Computed values

We ran r2SCAN+rVV10 on Yb (110) (Fm-3m)/GdScO3 (100) (Pnma) (remark: this method failed a lab check: work of separation) and found that its W_sep is 1.47 J/m2.
We ran r2SCAN+rVV10 on LiZnP (110) (F-43m)/Si (110) (Fd-3m), fit 3 and found that its W_sep is 1.77 J/m2, its smallest cross-interface atomic separation is 2.30 Å and its interface dipole Δ is -1.44 eV.
When GaAs (110) (F-43m)/ZrMo2O8 (001) (C2/c) is calculated with r2SCAN+rVV10, the W_sep is 0.555 J/m2, the smallest cross-interface atomic separation is 2.09 Å and the interface dipole Δ is 0.0829 eV.
We ran r2SCAN+rVV10 on Pnma YScO3(100) on P2/c GdTaO4(001) and found that its W_sep is 1.72 J/m2, its smallest cross-interface atomic separation is 2.17 Å and its interface dipole Δ is -0.550 eV.
When R-3m BaTiF6(10-10) on Pca21 HfO2(100) is calculated with r2SCAN+rVV10, the W_sep is 1.33 J/m2, the smallest cross-interface atomic separation is 1.85 Å and the interface dipole Δ is -0.723 eV.
When TiN (100) (Fm-3m)/AuSn (10-11) (P63/mmc) is calculated with r2SCAN+rVV10, the W_sep is 1.16 J/m2, the smallest cross-interface atomic separation is 2.39 Å and the ΔΦ (film relative to the substrate) is -1.79 eV.
When Hf5Si3 (10-10) (P63/mcm)/W (110) (Im-3m) is calculated with r2SCAN+rVV10, the W_sep is 5.56 J/m2, the smallest cross-interface atomic separation is 2.46 Å and the ΔΦ (film relative to the substrate) is -0.479 eV.
We ran r2SCAN+rVV10 on Cm AlGa3N4(010) [wurtzite (11-20)] on C2/c Ta2O5(110) and found that its W_sep is 1.44 J/m2, its smallest cross-interface atomic separation is 1.88 Å and its interface dipole Δ is 0.563 eV.
We ran r2SCAN+rVV10 on NiSb2 (010) (Pnnm)/PtSi (011) (Pnma) and found that its W_sep is 1.47 J/m2, its smallest cross-interface atomic separation is 2.22 Å and its ΔΦ (film relative to the substrate) is -0.226 eV.
When CuCrO2 (1-102) (R-3m)/Ba3TiS5 (001) (I4/mcm) is calculated with r2SCAN+rVV10, the W_sep is 0.828 J/m2, the smallest cross-interface atomic separation is 2.34 Å and the interface dipole Δ is 0.308 eV.
We ran r2SCAN+rVV10 on bilayer Ga2Te5 (remark: this method failed a lab check: work of separation) and found that its work of separation W_sep is 0.282 J/m2.
We ran r2SCAN+rVV10 on In (101) (I4/mmm)/ZrNi3 (0001) (P63/mmc) and found that its W_sep is 2.71 J/m2, its smallest cross-interface atomic separation is 2.59 Å and its ΔΦ (film relative to the substrate) is -0.772 eV.
We ran r2SCAN+rVV10 on P63/mmc Zn(0001) on Fm-3m Ar(111) (remark: this method failed a lab check: work of separation) and found that its W_sep is 0.154 J/m2.
We ran r2SCAN+rVV10 on Ir4Si5 (001) (P21/m)/NbSb2 (001) (C2/m) and found that its W_sep is 2.86 J/m2, its smallest cross-interface atomic separation is 2.42 Å and its ΔΦ (film relative to the substrate) is 0.585 eV.
When KCl (110) (Fm-3m)/Cu2GeSe3 (010) (Cc) is calculated with r2SCAN+rVV10, the W_sep is 0.318 J/m2, the smallest cross-interface atomic separation is 2.28 Å and the interface dipole Δ is -1.20 eV.
We ran r2SCAN+rVV10 on Fm-3m Li2S(110) on Cm ScAl3N4(010) [wurtzite (11-20)] and found that its W_sep is 1.08 J/m2, its smallest cross-interface atomic separation is 1.93 Å and its interface dipole Δ is 0.00898 eV.